Simulation summary

orthorhombic YbB2O4 (Pbcn) by r2SCAN => rms atomic displacement of ytterbium per Cartesian direction at 298 K 0.090 angstrom, rms atomic displacement of boron per Cartesian direction at 298 K 0.089 angstrom, rms atomic displacement of oxygen per Cartesian direction at 298 K 0.107 angstrom
monoclinic C20H12MnN2O4 (C2/c) by r2SCAN+rVV10 (remark: without LO-TO splitting) => highest Γ-point phonon frequency 3202 cm-1